{"formula": "surface reaction SiH2N(C(CH3)(NCH3))(CH3)(ads) → Me-amd(ads) + SiH2(ads) on CoSi2(110) (Co/Si termination)", "case": "Me-amd: N,N'-dimethylacetamidinate", "xc": "rev-vdW-DF2", "length of the breaking N-Si bond in the transition state [angstrom]": 2.30, "TS imaginary mode frequency with a frozen slab (absolute value) [cm^-1]": 122, "q_Bader(ads) at the TS [e]": -0.47, "E_ZPE(TS) − E_ZPE(IS) [eV]": 0.02}